{"compound": "amorphous indium gallium zinc oxide with an atomic ratio of In:Ga:Zn = 1:4:1", "system": "hydroxyl's O at interstitial H (charge +1)", "method": "r2SCAN with half a core hole", "remark": "such values missed their lab check; a learned potential made the glass; some sites include a lasting rearrangement of the glass", "scatter (1σ) of the shift of the centroid of the O K-edge absorption (over 32 sites) [eV]": 0.30, "shift of the centroid of the O K-edge absorption (relative to the same atom without the defect, mean over the 7 sites where it's bonded to 2 Ga) [eV]": 1.10, "shift of the centroid of the O K-edge absorption (relative to the same atom without the defect, mean over the 6 sites where it's bonded to 1 Ga and 1 Zn) [eV]": 1.44, "shift of the centroid of the O K-edge absorption (relative to the same atom without the defect, mean over the 6 sites where it's bonded to 1 In and 1 Ga) [eV]": 1.48, "shift of the centroid of the O K-edge absorption (relative to the same atom without the defect, mean over the 3 sites where it's bonded to 1 In and 2 Ga) [eV]": 1.33, "shift of the centroid of the O K-edge absorption (relative to the same atom without the defect, mean over the 4 sites where it's bonded to 1 In, 1 Ga and 1 Zn) [eV]": 1.36}